Calculated properties

crystal & space group & case & theory & remark & highest Γ-point phonon frequency [cm-1] \\
\hline
ScPt$_6$Zn & P4/mmm, No. 123 & - & PET-OMat-S (machine-learned potential) & without LO-TO splitting & 242 \\
Ca$_3$N$_2$ & P-3m1, No. 164 & biaxially strained by +2.4% in the (10-10) plane & AM05 & without LO-TO splitting & 416 \\